a-InGaZnO4 model prepared by cooling at 3 K/ps, random O atom, in the absence of defects
functional: LAK with a full core hole on r2SCAN geometries
remark: such values missed their lab check; a learned potential made the glass
centroid of the O K-edge absorption (over 528 to 548 eV, with 1 eV broadening, calibrated to ZnO's measured peak, mean over the 5 sites where it's bonded to 2 In, 1 Ga and 1 Zn): 538.35 eV
centroid of the O K-edge absorption (over 528 to 548 eV, with 1 eV broadening, calibrated to ZnO's measured peak, mean over the 3 sites where it's bonded to 2 In and 2 Zn): 538.30 eV
centroid of the O K-edge absorption (over 528 to 548 eV, with 1 eV broadening, calibrated to ZnO's measured peak, mean over the 3 sites where it's bonded to 3 In and 1 Zn): 538.19 eV
centroid of the O K-edge absorption (over 528 to 548 eV, with 1 eV broadening, calibrated to ZnO's measured peak, mean over the 7 sites where it's bonded to 1 In and 2 Ga): 538.63 eV
centroid of the O K-edge absorption (over 528 to 548 eV, with 1 eV broadening, calibrated to ZnO's measured peak, mean over the 8 sites where it's bonded to 1 In, 1 Ga and 1 Zn): 538.49 eV

glassy In2O3, hydroxyl's O at interstitial H (charge +1)
functional: LAK with a full core hole on r2SCAN geometries
remark: such values missed their lab check; a learned potential made the glass; some sites aren't minima in HSE06; some sites include a lasting rearrangement of the glass
centroid of the O K-edge absorption (over 528 to 548 eV, with 1 eV broadening, calibrated to ZnO's measured peak, mean over 29 sites): 539.17 eV
centroid of the O K-edge absorption (over 528 to 548 eV, with 1 eV broadening, calibrated to ZnO's measured peak, lowest of 29 sites): 538.38 eV
centroid of the O K-edge absorption (over 528 to 548 eV, with 1 eV broadening, calibrated to ZnO's measured peak, highest of 29 sites): 539.88 eV
scatter (1σ) of the centroid of the O K-edge absorption (over 29 sites): 0.28 eV
centroid of the O K-edge absorption (over 528 to 548 eV, with 1 eV broadening, calibrated to ZnO's measured peak, mean over the 6 sites where it's bonded to 2 In): 539.10 eV
centroid of the O K-edge absorption (over 528 to 548 eV, with 1 eV broadening, calibrated to ZnO's measured peak, mean over the 22 sites where it's bonded to 3 In): 539.19 eV

amorphous oxide with a metal composition of In:Ga:Zn = 3:1:1, hydroxyl's O at interstitial H (charge +1)
functional: r2SCAN with half a core hole
remark: such values missed their lab check; a learned potential made the glass; some sites aren't minima in HSE06; some sites include a lasting rearrangement of the glass
centroid of the O K-edge absorption (over 528 to 548 eV, with 1 eV broadening, calibrated to ZnO's measured peak, mean over 32 sites): 539.96 eV
centroid of the O K-edge absorption (over 528 to 548 eV, with 1 eV broadening, calibrated to ZnO's measured peak, lowest of 32 sites): 539.45 eV
centroid of the O K-edge absorption (over 528 to 548 eV, with 1 eV broadening, calibrated to ZnO's measured peak, highest of 32 sites): 540.58 eV
scatter (1σ) of the centroid of the O K-edge absorption (over 32 sites): 0.27 eV
centroid of the O K-edge absorption (over 528 to 548 eV, with 1 eV broadening, calibrated to ZnO's measured peak, mean over the 5 sites where it's bonded to 2 In and 1 Zn): 539.99 eV
centroid of the O K-edge absorption (over 528 to 548 eV, with 1 eV broadening, calibrated to ZnO's measured peak, mean over the 13 sites where it's bonded to 3 In): 539.87 eV

amorphous oxide with a metal composition of In:Ga:Zn = 2:3:1, O atom (of those within 4 Å) whose 1s level changes most at an O vacancy (charge +2)
functional: r2SCAN with a full core hole
remark: such values missed their lab check; a learned potential made the glass; some sites include a lasting rearrangement of the glass
centroid of the O K-edge absorption (over 528 to 548 eV, with 1 eV broadening, calibrated to ZnO's measured peak, mean over the 8 sites where it's bonded to 2 In and 1 Ga): 538.48 eV
centroid of the O K-edge absorption (over 528 to 548 eV, with 1 eV broadening, calibrated to ZnO's measured peak, mean over the 5 sites where it's bonded to 2 In, 1 Ga and 1 Zn): 538.16 eV
centroid of the O K-edge absorption (over 528 to 548 eV, with 1 eV broadening, calibrated to ZnO's measured peak, mean over the 7 sites where it's bonded to 1 In and 2 Ga): 538.56 eV
centroid of the O K-edge absorption (over 528 to 548 eV, with 1 eV broadening, calibrated to ZnO's measured peak, mean over the 4 sites where it's bonded to 1 In, 2 Ga and 1 Zn): 538.62 eV
shift of the onset of the O K-edge absorption (relative to the same atom without the defect, mean over 36 sites): -0.03 eV
shift of the onset of the O K-edge absorption (relative to the same atom without the defect, lowest of 36 sites): -1.39 eV